First-principles data

Calculations on an O vacancy near the interface of amorphous La2O3 on amorphous HfO2 (4.3 Å into the amorphous HfO2 from interface 1, at a site bonded to 3 Hf) with HSE06 hybrid DFT (remark: one site in one model; this method missed its lab check) yield an isotropic hyperfine coupling constant A$_{iso}$ of the 177Hf nucleus with the most spin density, charge state +1 of 175.5 MHz. Calculations on oxygen vacancy near the interface of (0001)-oriented GaN with HfO$_2$ (amorphous HfO$_2$ on GaN(0001) (Ga face), interface no. 1, 3.3 Å from the interface into the HfO$_2$, site with 4 Hf nearest neighbours) with HSE06 hybrid DFT (remark: one site in one model; this method missed its lab check) yield an isotropic hyperfine coupling constant A$_{iso}$ of the 177Hf nucleus with the most spin density, charge state +1 of 67.7 MHz.